According to TASK, interstitial H near the interface of SiO2 on Si(001) under 1.5% biaxial tension (5.5 Å deep in the amorphous SiO2 measured from interface #1, number of bonds: 1 to O for charge +1 e, 1 to Si for charge -1 e) (remark: one site in one model; the same calculation in HSE06 missed its lab check) has a transition level above valence band of Si (+1/-1) of 0.47 eV.